First-principles data

At the PBEsol on HSE06 geometries level, a vacancy of Al in theta-Al2O3 (C2/m) (charge -1, spin 1, on the Al site with 4 O at a mean 1.77 Å, about C2h symmetry, nucleus: Al with 4 O at 1.73 to 1.80 Å, 3.2 Å from the atom with the most spin, mean of 2 alike) (remark: the sign means little, as η is near 1) shows an aluminum-27 nuclear quadrupole coupling eQV_zz/h of -5.00 MHz.
According to r2SCAN on HSE06 geometries, the C$_{Al}$ defect in 2H-aluminium nitride (charge +2, spin 1/2, about Cs symmetry, nucleus: Al with 4 N at 1.85 to 2.04 Å, 5.15 Å from the atom with the most spin, mean of 2 alike) has an aluminum-27 nuclear quadrupole coupling eQV_zz/h of 12.0 MHz and a N↑ − N↓ in the atom's Voronoi cell of 0.000 electrons.
According to r2SCAN on HSE06 geometries, the Al$_{Hf}$-N$_{O}$ associate in m-hafnium dioxide (charge -1, spin 1/2, on the O site with 3 Hf at a mean 2.08 Å, about C1 symmetry, nucleus: Al with 5 O at 1.85 to 2.12 Å and 1 N at 1.99 Å, part of the defect, 1.99 Å from the atom with the most spin) (remark: this charge is never the stable one) has an aluminum-27 nuclear quadrupole coupling eQV_zz/h of 4.47 MHz and a N↑ − N↓ in the atom's Voronoi cell of -0.006 electrons.